DFT results

B2 AlNi (Pm-3m), Ge substituting for Al, 1 in 16 by DFT-LDA -> N(E) within ~0.4 eV of E_F 0.427 states/eV per atom
trisodium vanadate (Na3VO4) (I-42m, No. 121), neutral point defect Va_V, supercell size: 32 atoms, reference: pure elements by r2SCAN meta-GGA (remark: doubtful: it includes the strain energy of another functional's geometry) -> energy of formation 13.98 eV